Computed values

Formula & Space group & Theory & V/N [A^3/atom] \\
\hline
Rb2CdSbH & P21/m & r²SCAN+rVV10 & 33.4 \\
Al$_2$Te$_2$O$_7$ & C2/c & r2SCAN & 14.2 \\
Sm2USe5 & Pnma & r²SCAN+rVV10 & 25.0 \\
Sc$_4$In & I4/m & r2SCAN & 23.7 \\